Computed values

Compound; System; Functional; Remark; Energy to release H into an interstitial site 5.3 Å into GaN, Fermi level at the GaN conduction-band minimum [eV]
interfacial N dangling bond backed by three Ga, with H added, in Si₃N₄/GaN(11̄00); located in GaN, interface 1 at a distance of 0.8 Å; r2SCAN; "one site in one model; a lower structure may be missing; not checked against measurements"; 3.03